r²SCAN gives neutral Cu_Sc in CuScY (P4/nmm, No. 129) (periodic cell with 24 atoms) a DOS near E_F (about ±0.4 eV) of 1.044 states/eV per atom.

GGA-PBEsol predicts that N substituting for C (9-fold site) in TiCrC (P-62m) (1 in 9) has a DOS near E_F (about ±0.4 eV) of 0.704 states/eV per atom, a spin polarization near the Fermi level of -24.49 %, a total spin magnetic moment of the cell of 7.535 μB and a highest spin magnetic moment among all atomic sites of 0.794 μB.

GGA-PBEsol gives BaIn2Sb (P4mm, No. 99) a DOS near E_F (about ±0.4 eV) of 0.300 states/eV per atom.

r2SCAN+SOC gives neutral V_Al in AlGa3Zn3 (R-3, No. 148) (periodic cell with 28 atoms) a DOS near E_F (about ±0.4 eV) of 0.291 states/eV per atom.